DFT results

PtPdLiGa in P4mm by vdW-DF2 → density of states within about 0.2 eV of the Fermi level 0.328 states/eV per atom, mean Fermi velocity 6.210 10⁵ m/s
Co2AlSi2 in P-3m1, -3% biaxial strain in the (0001) plane by HSE06 → density of states within about 0.2 eV of the Fermi level 0.188 states/eV per atom